Computed values

Crystal & Space group & Case & Functional & Remark & Calculated band gap [eV] & measured \\
\hline
GaBP2 & I-42d & - & G0W0 with spin-orbit coupling & - & 1.78 & - \\
tetragonal Tl₄CaTe₃ (thallium calcium telluride) & I4/mcm & - & r²SCAN+rVV10 & - & 0.46 & - \\
rhombohedral CaY₄ReIr₂AlH₂₄ & R3m & - & hybrid DFT (HSE06) & - & 2.89 & - \\
monoclinic Na₂CuAl₃Se₆ (sodium copper aluminum selenide) & C2/c & - & DFT (r2SCAN) & - & 2.36 & - \\
trigonal Sc₂TaC₂ (scandium tantalum carbide) & P3̄m1 & - & r²SCAN+D4 & - & 0.00 & - \\
Tl2Zn3Se4 & Pmc21 & - & hybrid DFT (HSE06) & - & 1.86 & - \\
orthorhombic Hg₂CdZnSeS₃ & Pmm2 & - & hybrid DFT (HSE06) & - & 0.96 & - \\
ScNi2B2C & I4/mmm & - & DFT (r2SCAN) & - & 0.00 & band gap 0 eV (a metal, no gap) \\
hexagonal ZrNbC₂ (zirconium niobium carbide) & P6₃/mmc & - & DFT (r2SCAN) & - & 0.00 & - \\
orthorhombic B₃ON₂F & Pmmn & start: r²SCAN & GW (G₀W₀@r²SCAN) & - & 7.73 & - \\
monoclinic NdScTe₆ (neodymium scandium telluride) & C2/m & - & r²SCAN+rVV10 & 4f levels left out & 0.00 & - \\
orthorhombic NaLaRh₂O₆ (sodium lanthanum rhodium oxide) & Pmn2₁ & - & DFT (r2SCAN) & - & 0.00 & - \\
rhombohedral Ba₂BiCdO₆ (barium bismuth cadmium oxide) & R3̄ & - & r²SCAN+rVV10 & - & 0.00 & - \\
monoclinic CaTiGeO₅ & C2/c & - & HSE06+D3 & - & 4.60 & - \\
MnBe2 & P63/mmc & - & DFT (r2SCAN) & - & 0.00 & - \\
orthorhombic Mg₅Ga₆O₁₄ (magnesium gallium oxide) & Pmma & - & hybrid DFT (HSE06) & - & 3.90 & - \\
triclinic KBa₂CaHf₃TaO₁₂ & P1 & - & hybrid DFT (HSE06) & - & 4.50 & - \\
cubic MgO (magnesium oxide) & Fm3̄m & - & hybrid DFT (HSE06) & - & 6.54 & band gap 7.8 eV (magnesia) \\
Co17Al15 & Fm-3m & - & DFT (r2SCAN) & - & 0.00 & - \\
Ru5Os4Ga3Al3Si9 & P-1 & - & hybrid DFT (HSE06) & - & 0.78 & - \\
CuHgZnAlSe4 & I-4 & - & hybrid DFT (HSE06) & - & 1.41 & - \\
hexagonal LiZrAs (lithium zirconium arsenide) & P6₃/mmc & - & DFT (r2SCAN) & - & 0.00 & - \\
monoclinic NaCaTi₂W₂Co₄GeAs₅ & Pm & - & hybrid DFT (HSE06) & - & 0.91 & - \\
orthorhombic ZnTa₂O₆ (zinc tantalum oxide) & Pbcn & - & hybrid DFT (HSE06) & - & 4.69 & band gap 4.36 eV \\
ζ-Ti₄N₃ & - & - & DFT (r2SCAN) & - & 0.00 & - \\
orthorhombic Y₂Cu₂Ge₃ (yttrium copper germanide) & Cmcm & - & DFT (r2SCAN) & - & 0.00 & - \\
rhombohedral Al₃O₃(PO₄) & R3m & - & hybrid DFT (HSE06) & - & 7.41 & - \\
orthorhombic NbVO₅ (niobium vanadium oxide) & Pnma & - & hybrid DFT (HSE06) & - & 3.27 & - \\
orthorhombic ordered Mg₀.₈Cd₀.₂S & Cmc2₁ & - & hybrid DFT (HSE06) & - & 3.94 & - \\
monoclinic Cs₂LiAsO₃ & P2₁/m & - & hybrid DFT (HSE06) & - & 3.96 & - \\
orthorhombic Pd₂Se₃ (palladium selenide) & Pmmn & - & r²SCAN+rVV10 & - & 0.13 & - \\
monoclinic Ga₃BN₄ & Cm & - & hybrid DFT (HSE06) & - & 3.67 & - \\